Computed values

Q: What does rev-vdW-DF2 give for the reaction Pt(CH3)(Cp)* → Pt(CH3)* + (Cp)* on Si-terminated PtSi(011) (axes b < a < c)?
A: The d(Pt–C) at the transition state for the bond being cleaved is 2.54 angstrom, the rigid-slab imaginary frequency at the first-order saddle point, given as a positive number is 133 cm-1, the net QTAIM charge on the adsorbate in the transition state is -1.33 e and the zero-point energy correction to the forward activation energy is -0.08 eV.